Calculated properties

zinc-blende GeSi, germanium monovacancy (V_Ge), ordered cell, defect charge +2, defect density 1e20 cm⁻³, scattering by free carriers not included by HSE06 (partly with r2SCAN force constants) + T-matrix and Boltzmann transport (remark: the same calculation in r2SCAN missed its lab check on dopants that give free carriers; from a small supercell, whose images affect the defect strongly; the real, disordered material conducts heat much less well; a lower structure may have been missed; this charge state may not be the stable one; rough, as an atom is too loosely held to be harmonic) -> decrease in the lattice contribution to the thermal conductivity at room temperature 83 %, additional thermal resistivity at room temperature 37 m K/kW
a free-standing (101) film of 8 cation layers cut from polar orthorhombic (Pca21) HfO2, polar axis c, 1×2 cell, with 1 × (F⁻ added on the positive face and O replaced by F on the negative face) per 73 Å² cell by one-shot HSE06 on r2SCAN+rVV10 orbitals and geometries (remark: not checked against measurements; the k-mesh can miss a band edge) -> EA (bulk band edge, positive polar face) 1.03 eV, E_vac − E_CBM(bulk) at the negative polar face 2.51 eV
surface dissociation step CH3OH* + * → CH3O* + H* on Al/Ir-terminated IrAl(110) by harmonic transition-state theory on rev-vdW-DF2 (remark: this method missed its lab check on barriers) -> log10(kf/s⁻¹) at 200 °C 9.7, log10(kf/s⁻¹) at 300 °C 10.2, log10(kf/s⁻¹) at 400 °C 10.6, log10 of the reverse reaction rate per site in s⁻¹ at unit coverages and 300 °C 3.3, log10 of the probability of reaction per surface impingement from the gas at 300 °C -0.1
hydroxylated α-cristobalite SiO2(101) (single silanols, 4.9 OH/nm²), O atom (in C6H18N3O3Sn; bonded to 2 O) of the adsorbed product of the step O-Sn(NMe2)3* + O3 → O-Sn(NMe2)2(NMeCH2-OOOH)* (earlier: Sn(NMe2)4 binds at O-H and loses NMe2 as HNMe2), 0.61 nm⁻² coverage by r2SCAN on r2SCAN+rVV10 geometries (remark: the product may have lower forms) -> ground-state q_Bader(O) -0.09 e
single ruthenium adatom at the B-type step edge, with its triangular microfacet, on rhodium (111) by transition-state theory on RPBE with PBEsol's prefactor (remark: the same calculation in r2SCAN+rVV10 missed its lab check on barriers; the adatom is metastable, as it's lower once it enters or rearranges the surface; functionals disagree on its spin) -> hop frequency per pathway on the terrace at 25 °C 1.1e+09 s⁻¹, hop frequency per pathway on the terrace at 100 °C 5.3e+09 s⁻¹, hop frequency per pathway on the terrace at 250 °C 3.1e+10 s⁻¹, hop frequency per pathway on the terrace at 400 °C 8.4e+10 s⁻¹
aqueous cleavage of the Si-O bond of Si(CH3)3-OSi(CH3)2(OSi(CH3)3) by OH⁻, associative pathway, 3 additional explicit waters, etchant concentration 1 mol/L by ωB97M-V/SMD//B3LYP-D4 (remark: this method missed its lab check) -> G(reactant complex) − G(separated reactants) at 25 °C 30.5 kJ/mol, G_rel of the 1st TS (forming Si–O bond, 25 °C, zero at separated reactants) 79.5 kJ/mol, Gibbs free energy of the intermediate (adduct) relative to the separated reactants at 25 °C 66.6 kJ/mol, ΔG‡(TS2) with respect to the separated reactants for Si–O bond scission at 25 °C 83.6 kJ/mol, Gibbs free energy of the product complex relative to the separated reactants at 25 °C 18.6 kJ/mol
a-InGaZnO4 (cooling rate 270 K/ps), In atom (bonded to 6 O; 2.68 Å from the defect) at interstitial H (charge +1; as a hydroxyl; nearest metals In at 2.6 Å, In at 2.7 Å, In at 2.8 Å, Ga at 2.8 Å and Zn at 2.9 Å) by r2SCAN meta-GGA (remark: such values missed their lab check, which had only other elements; a learned potential made the glass; includes a lasting rearrangement of the glass) -> nuclear quadrupole interaction constant C_Q(¹¹⁵In) 201 MHz, quadrupole asymmetry parameter η 0.57
pristine Cu(111), C atom (in CO; bonded to O, and to Cu of the surface) of reacted Cr(CO)6 (split into C5CrO5 (on Cu) and CO (on Cu)), 1.14 nm⁻² coverage by PBEsol ΔSCF on r2SCAN+rVV10 geometries (remark: its lab check passed, but had no case like this; other products may be lower) -> C 1s core-electron binding energy (CEBE) from EF on a scale anchored to one measured line 286.21 eV
polar dissociation of an isolated Ga(NH2)2 molecule to Ga(NH2)⁺ and NH2⁻ by electron impact by PBE0-D3(BJ)//ωB97X-D3(BJ) (remark: not checked against measurements) -> thermodynamic threshold energy at 0 K 9.54 eV
Al2O3 (bulk) [R-3c], etch reaction 1/2 Al2O3(s) + 3 CF3COOH(g) → Al(CF3COO)3(g) + 1.5 H2O(g) by rev-vdW-DF2//r2SCAN+rVV10 (remark: only r2SCAN+rVV10 has a lab check's verdict) -> energy change of the overall reaction per etched atom 0.78 eV
gas-phase reaction MoOCl4 + Si(OH)(OSiH3)3 → MoO(OSi(OSiH3)3)Cl3 + HCl, second reactant: a molecular model of a lone silanol; surface modeled: silica by PW6B95-D3(BJ)//ωB97X-D3(BJ) (remark: not checked against measurements) -> 298 K activation enthalpy for the singlet channel measured from the separated-reactant asymptote -2.2 kJ/mol
the reaction CH3CHNHCH3* → CH3CNHCH3* + H* on Ni/Si-terminated NiSi(111) by RPBE//rev-vdW-DF2 (remark: not checked against measurements) -> reaction energy with each species adsorbed separately 0.03 eV